DFT results

monoclinic Bi5Rh2O12 (C2/m) by r²SCAN -> formation energy per atom -1.13 eV per atom
tetragonal Hf5CrSb2 (I4/mcm) by r²SCAN -> formation energy per atom -0.40 eV per atom
tetragonal Sr2AuGa7 (P-4m2) by r²SCAN -> formation energy per atom -0.52 eV per atom
orthorhombic Sc2Ru5B4 (Pbam) by r²SCAN -> formation energy per atom -0.68 eV per atom
orthorhombic KMnZrSe3 (Cmcm) by r²SCAN+rVV10 -> formation energy per atom -1.38 eV per atom
rhombohedral YPt4Al3 (R-3m) by r²SCAN -> formation energy per atom -1.18 eV per atom
hexagonal Dy2Ni12P7 (P-6) by r²SCAN -> formation energy per atom -0.82 eV per atom
VWP2 (Pmc21) by r²SCAN -> formation energy per atom -0.66 eV per atom